{"formula": "silicon-rich hydrogenated amorphous silicon nitride (SiN:H) with 13% H (modelled as Si52N56H16)", "case": "reaction Si-N + H2O → Si-OH + H-N of one molecule with one Si-N bond, at one 1.81 Å bond picked for a low product, with the attacked Si bonded to 1 H, 2 N and 1 Si, and the leaving N to 3 Si at angles of 107° and 133° to the bond", "xc": "r²SCAN+rVV10", "remark": "barely checked against measurements; the glass is a bond-switching model; probably about 0.2 eV too low, to judge by coupled cluster on molecules", "barrier height from the molecule's lowest-energy configuration adjacent to the bond [eV]": 1.00}
{"formula": "tetragonal (P42/nmc) HfO2 with Ca on 3.12% of the cation sites and compensating vacancies on 1.56% of the O sites", "case": "clamped to the polar phase's (001) plane at -1% biaxial strain, in its own lowest orientation, one quasi-random Hf31CaO63 cell", "xc": "r²SCAN+rVV10", "remark": "this method missed its lab check; linear only in small fields; functionals disagree widely", "average low-frequency dielectric constant at constant strain": 64.5, "static permittivity normal to the film at fixed strain, with its fourfold axis in the film's plane": 94.7, "smallest principal component of the clamped static dielectric tensor": 18.5, "intermediate principal value of the clamped static dielectric tensor": 77.9, "greatest principal value of the static relative permittivity tensor at zero strain change": 97.0}
{"formula": "originally bare (0001) face of alpha-Al2O3 after uptake of 7.3 HCl molecules per square nanometer", "case": "simulation cell with a 1.37 nm² cross-section parallel to the surface", "xc": "r²SCAN+rVV10", "remark": "a rebuilt layer, which a real surface needn't reach; from a provisional projection", "initial-state average ICOHP of the back bonds to Al left unbroken, for surface O that gains 1 added H neighbors [eV]": -5.69, "final-state average ICOHP of the unbroken back bonds to Al of surface O atoms having 1 added H neighbors [eV]": -4.33}
{"formula": "amorphous SiO2 surface bearing 4.1 OH groups per nm²", "case": "tetrakis(dimethylamido)zirconium adsorbed on a full inhibitor layer of acetic acid (bound by AcOH + OH* → C2H3O2* + H2O; 3.4 per nm²), cell footprint 1.45 nm²", "xc": "optB88-vdW//r²SCAN+rVV10", "remark": "not checked against measurements; one patch of a glass that a learned potential made; the slab has a lower form", "ΔE_ads for the molecularly adsorbed state (negative = stable) [eV]": -1.29}
{"formula": "reaction Ru(C2H5)Cp(CO)2(g) + 2 CH3CH(CH3)OH(g) → Ru(s) + 2 CH3C(CH2)OH(g) + 7/2 C2H4(g) + 2 CO(g)", "xc": "ωB97M-V with measured sublimation enthalpies", "remark": "this method missed its lab check", "change in enthalpy on reaction, ΔH, at 298 K [eV]": 3.61}
{"formula": "the gas-phase dissociative ionization e⁻ + AlCl2(hfac) → AlCl2⁺ + hfac + 2 e⁻", "case": "hfac: hexafluoroacetylacetonato", "xc": "PBE0-D3(BJ)//ωB97X-D3(BJ)", "remark": "not checked against measurements", "thermodynamic energy threshold E_thr at 0 K [eV]": 13.69}
{"formula": "single K atom on freestanding 1T-SnS2 monolayer with one S vacancy in the top S layer", "xc": "HSE06+rVV10 on r²SCAN+rVV10 geometries", "remark": "the same calculation in r2SCAN+rVV10 missed its lab check", "binding energy at the most stable site, relative to the free atom (positive = bound) [eV]": 2.98, "energy at the penetration transition state, referenced to the free atom [eV]": -0.47, "energy of the lowest-energy site referenced to the adatom on the pristine sheet [eV]": -0.41, "energy at the top of the pass-through path measured from the adatom state on the pristine monolayer [eV]": 2.10}
{"formula": "HfO2 in the polar orthorhombic Pca2_1 structure with Ta replacing 12.5% of the cations and 3.12% of the cation sites left empty for charge compensation", "case": "mechanically free, single Hf27Ta4O64 SQS, monodomain, long axis as 1, polarization as 3, sign of P taken from the fluorite reference", "xc": "DFT (LDA)", "remark": "not checked against measurements", "elastic tensor component C11 [GPa]": 407, "elastic tensor component C22 [GPa]": 382, "elastic tensor component C33 [GPa]": 368, "elastic tensor component C23 [GPa]": 124, "elastic tensor component C13 [GPa]": 124, "elastic tensor component C12 [GPa]": 159}
{"formula": "fluorinated bixbyite Y2O3(111), with 3.1 F per nm²", "case": "reaction Y* + F* + HCl(g) → YCl* + HF(g) at a top Y atom (originally bonded to 3 O and 3 F), 1.94 nm² cell", "xc": "RPBE//r²SCAN+rVV10", "remark": "not checked against measurements", "reaction energy of the ligand uptake step [eV]": 0.18}
{"formula": "a-Si3N4 slab terminated by NH2 (4.3 nm⁻²) and NH (4.3 nm⁻²)", "case": "reaction Mo(CO)6 → MoC6O6(NH2)* (in which the surface's Si-N bond parts, with what it took from the surface in brackets) at a full inhibitor layer of acetic acid (bound by AcOH + NH2* → C2H3O2* + NH3; 4.3 per nm²), cell footprint 1.16 nm²", "xc": "optB88-vdW//r²SCAN+rVV10", "remark": "not checked against measurements; its edge-sharing tetrahedra may be unusually reactive; one patch of a glass that a learned potential made; the slab has a lower form", "apparent barrier (transition state vs. separated reactants) [eV]": 0.96, "reaction barrier from the adsorbed state [eV]": 1.73, "transition-state energy difference between the inhibited and uninhibited surfaces (inhibited − uninhibited, each at its best site) [eV]": 0.05, "ΔEr for forming the adsorbed products from the non-interacting reactants [eV]": -0.62}
{"formula": "gas-phase DI process e⁻ + Ir(CO)(N2) → 2e⁻ + Ir(CO)⁺ + N2", "xc": "PBE0-D3(BJ)//ωB97X-D3(BJ)", "remark": "not checked against measurements", "thermodynamic energy threshold E_thr at 0 K [eV]": 9.79}
{"formula": "SiMe3(NMe2) adsorbed on hydroxylated monoclinic HfO2(001), with 7.6 bridging OH per nm²", "case": "coverage 0.95 per nm², intact", "xc": "r²SCAN+rVV10", "remark": "not checked against measurements", "Ead (negative values indicate attraction to the surface) [eV]": -0.98}
{"formula": "elementary step CH2CCH2* + * → CH2CCH* + H* on Cu(111)", "xc": "rev-vdW-DF2", "remark": "this method missed its lab check", "barrier height from the adsorbed reactant to the transition state [eV]": 1.08, "apparent activation barrier, referenced to the gas-phase reactant [eV]": 0.45}
{"formula": "process CrF4(g) + e⁻ → CrF3(g) + F⁺(g) + 2e⁻", "xc": "ωB97M-V//ωB97X-D3(BJ)", "remark": "not checked against measurements", "thermodynamic energy threshold E_thr at 0 K [eV]": 21.13}
{"formula": "an In dangling bond (backed by two As and one O) near the interface of HfO2 on In-terminated InAs(001)", "case": "0.3 Å into the InAs from interface 1, the upper cation-terminated (001) face of InAs against HfO2, total charge 0, reaction: In-H → bare In + H in a nearby bond", "xc": "DFT (r2SCAN)", "remark": "one path at one site in one model; the bonds that change differ from those named; only H's modes are counted, with one too many at the saddle; not checked against measurements", "ZPE correction to the forward barrier (H) [eV]": 0.012, "zero-point energy of the transition state minus that of the reactant state, with deuterium [eV]": 0.009, "ΔZPE of the reverse barrier with hydrogen [eV]": -0.008, "ZPE(transition state) − ZPE(final state) for deuterium [eV]": -0.006, "ZPE correction to the reaction energy (H) [eV]": 0.020, "ΔZPE of reaction for D [eV]": 0.014}
{"formula": "hydroxylated m-ZrO2(-111) with 4.5 bridging OH/nm²", "case": "reaction Zr(NMe2)4 → Zr(NMe2)3* + NMe2* (Zr(NMe2)4 = tetrakis(dimethylamido)zirconium) at a full inhibitor layer of acetic acid (bound by AcOH + OH* → C2H3O2* + H2O; 4.5 per nm²), less one molecule per cell,, 1.33 nm² surface unit cell, gas-phase pressure of 10 Pa", "xc": "transition-state theory on rev-vdW-DF2//r²SCAN+rVV10", "remark": "not checked against measurements; from a constrained structure, not a true saddle; with estimated vibrations", "base-10 logarithm of the unimolecular rate constant from the adsorbed state in s⁻¹ at 250 °C": -1.7}
{"formula": "Si adatom on the Si-terminated C54 TiSi2(111) surface", "case": "ideal cut, with a the shortest axis and c the longest", "xc": "r²SCAN + transition-state theory with r²SCAN vibrations", "remark": "this method missed its lab check on pure metals' adatoms; another, rearranged cut of this plane is lower; the path runs obliquely to this direction", "log10 of the single-defect diffusivity transverse to [-110] in cm² s⁻¹ at 300 °C": -7.9, "log10 [δ_sD_s (cm³/s)] across [-110], 100 °C, stoichiometric compound": -23.9, "log10 [δ_sD_s (cm³/s)] across [-110], 300 °C, stoichiometric compound": -19.0, "log10 [δ_sD_s (cm³/s)] across [-110], 400 °C, stoichiometric compound": -17.6}
{"formula": "O-site vacancy in an amorphous InGaZnO4 model cooled at 270 K/ps", "case": "structure 4, 168 atoms per cell", "xc": "DFT (r2SCAN)", "remark": "a learned potential made the glass; not checked against measurements", "E_mean over all locally relaxed O sites − E_min (lowest found), charge state +2 [eV]": 1.96, "std. dev. of the energy over all O sites, charge +2, locally relaxed structures [eV]": 0.74}
{"formula": "a-InZnO (In:Zn = 1:3)", "case": "O atom (bonded to 1 In and 3 Zn; 3.06 Å from the defect) (the lower in shift of 2 such) at an O vacancy (charge +2; the missing O was bonded to 1 In and 3 Zn; nearest metals In at 2.1 Å, Zn at 2.3 Å, Zn at 2.7 Å, Zn at 3.1 Å and Zn at 3.2 Å)", "xc": "DFT (r2SCAN)", "remark": "not checked against measurements; a learned potential made the glass; without the cell's charged background, about 0.2 eV higher per unit of positive charge; with the core hole its sign may differ", "initial-state O 1s core-level binding energy shift relative to the O average in the defect-free film [eV]": 0.19, "defect-induced initial-state shift in the O 1s binding energy of the same atom [eV]": 0.05}
{"formula": "regular Si-Si bond with added F near the interface of Si4O5N2 on Si(001)", "case": "Si side of interface 1, d = 1.0 Å", "xc": "hybrid DFT (HSE06)", "remark": "one site in one model; not checked against measurements", "energy released on trapping interstitial fluorine from 5.3 Å inside the silicon (positive if bound, Fermi energy at the silicon valence band top) [eV]": 1.51, "binding energy EB (reference: F interstitial 5.3 Å into the Si, EF = (EC + EV)/2 in Si, positive means bound) [eV]": 1.51}
{"formula": "L1₁-ordered PtCu", "case": "cell and coordinates from the r²SCAN meta-GGA", "xc": "HSE06 + Boltzmann transport with a constant mean free path", "remark": "not checked against measurements", "[ρ(B) − ρ(0)]/ρ(0) (orbital, B ⊥ J, mean of three axes, Bλ = 100 T nm) [%]": 0.47, "[ρ(B) − ρ(0)]/ρ(0) (orbital, B ⊥ J, mean of three axes, Bλ = 1000 T nm) [%]": 18, "relative resistivity change from orbital motion in a longitudinal magnetic field, averaged over three axes at Bℓ = 100 T nm [%]": 0.055, "relative resistivity change from orbital motion in a longitudinal magnetic field, averaged over three axes at Bℓ = 1000 T nm [%]": 2.3}
{"formula": "single C atom adsorbed on clean GaN(10-10)", "xc": "r²SCAN+rVV10", "remark": "this method missed its lab check on barriers; the adatom is metastable, as it's lower once it enters or rearranges the surface", "adatom migration barrier for hopping in the most favorable direction [eV]": 2.778, "hopping diffusion barrier E_hop along the next-easiest direction after the easiest [eV]": 2.939}
{"formula": "pair of neutral Ca and Sr atoms in vacuum", "case": "lowest-energy state found, ratio of the interatomic potential to the unscreened nuclear repulsion", "xc": "scalar-relativistic r²SCAN", "remark": "not checked against measurements", "screening function at an interatomic distance of 1.2 Å": 0.00739, "screening function at an interatomic distance of 1.3 Å": 0.00565, "screening function at an interatomic distance of 1.4 Å": 0.00434, "screening function at an interatomic distance of 1.5 Å": 0.00334, "screening function at an interatomic distance of 1.6 Å": 0.00257, "screening function at an interatomic distance of 1.8 Å": 0.00155}
{"formula": "amorphous InGaZnO_x (In/Ga/Zn molar ratio 1/1/4)", "case": "O atom (bonded to 2 In and 2 Zn at 1.94 to 2.63 Å), quenched structure 2, no defects", "xc": "DFT (r2SCAN)", "remark": "such values missed their lab check; a learned potential made the glass", "¹⁷O quadrupolar coupling constant C_Q [MHz]": 3.76, "asymmetry parameter of the nuclear quadrupole interaction": 0.28}
{"formula": "aqueous scission of the germanium–oxygen bond in Ge(OH)3-OGeH3 (a molecular model for GeO2) by HF in the presence of H3O⁺", "case": "3 further explicit waters, etchant at 1 mol/L, its parts already together, a second alternative to the lowest path found, associative path", "xc": "LC-ωPBE-D3(BJ)/SMD//B3LYP-D4", "remark": "this method missed its lab check", "Gibbs energy of activation at 25 °C taken as the largest increase from the reactants or any preceding minimum [kJ mol⁻¹]": 45.3}
{"formula": "O interstitial inside the layer of free-standing monolayer 2H-MoTe2", "xc": "r²SCAN+rVV10", "remark": "such values missed their lab check", "(+/0) defect level above the top of the valence band [eV]": -0.19, "(+/0) defect level below the bottom of the conduction band [eV]": 1.36, "absolute (+1/0) transition level (vacuum level = 0) [eV]": -5.27, "(0/-) defect level above the top of the valence band [eV]": 1.35, "(0/-) defect level below the bottom of the conduction band [eV]": -0.18, "absolute (0/-1) transition level (vacuum level = 0) [eV]": -3.73}
{"formula": "Heusler Cu2HfAl", "xc": "RPBE + Boltzmann transport", "remark": "the same calculation in r2SCAN missed its lab check", "ρph(295 K) [μΩ cm]": 13.5, "ρph(373 K) [μΩ cm]": 17.3, "ρph(673 K) [μΩ cm]": 31.5}
{"formula": "carbon-depositing step CNH* → NH* + C* on mixed aluminum/cobalt-terminated CoAl(110)", "xc": "rev-vdW-DF2", "remark": "not checked against measurements", "energy of reaction with all species adsorbed separately [eV]": -0.21}
{"formula": "pair of neutral Mn and Re atoms in vacuum", "case": "lowest-energy spin-unrestricted solution found", "xc": "scalar-relativistic r²SCAN", "excess of α over β electrons at an interatomic distance of 0.3 Å": 4, "excess of α over β electrons at an interatomic distance of 0.35 Å": 4, "excess of α over β electrons at an interatomic distance of 0.4 Å": 0.00, "excess of α over β electrons at an interatomic distance of 0.45 Å": 2, "excess of α over β electrons at an interatomic distance of 0.5 Å": 4, "excess of α over β electrons at an interatomic distance of 0.6 Å": 4}
{"formula": "NbC", "sg": "#225", "case": "Cu diffusion via vacancies, substituting for Nb, as a complex with a vacant Nb site", "xc": "PBEsol on r²SCAN geometries", "remark": "the same calculation in r2SCAN missed its lab check; the ideal crystal is unstable in this method", "Ea for diffusion at constant cv [eV]": 4.08}
{"formula": "gas-phase dissociation BMe(NEtMe)⁻ → BMe + NEtMe⁻", "xc": "ωB97M-V//ωB97X-D3(BJ)", "remark": "not checked against measurements; more diffuse functions might bind the anion more; the ion is at best metastable", "dissociation energy at 0 K [eV]": 3.36}
{"formula": "hydrogen-free silicon oxycarbide glass with 9 atomic percent carbon (simulated as Si42C10O64)", "case": "reaction Si-O + H2O → Si-OH + H-O of one molecule with one Si-O bond, single typical site: bond length 1.63 Å, Si under attack with 3 O and 1 C neighbors, departing O with 2 Si neighbors and a bond angle of 139°", "xc": "rev-vdW-DF2 on r²SCAN+rVV10 geometries", "remark": "barely checked against measurements; the glass is a bond-switching model; other bonds change too; probably about 0.2 eV too low, to judge by coupled cluster on molecules; the highest of 3 saddles; includes the molecule's move from another atom, where it may react more easily", "barrier height from the molecule's lowest-energy configuration adjacent to the bond [eV]": 1.36}